DFT results

According to rev-vdW-DF2, an ordered monolayer of the phosphonic acid C6H7O3P (R-PO(OH)2 → RPO3H* + H*, R = phenyl, H* on a surface anion) on bare tetragonal SrTiO3(001), SrO-ended (2.2 molecules per nm², 2 per cell) (remark: this kind of calculation missed its lab check; such changes were mostly too negative; protons moved, so the layer isn't quite the equation's product; includes a rearrangement of the surface) has a work function shift ΔΦ on coating (vacuum-level step, excluding band bending) of 1.96 eV.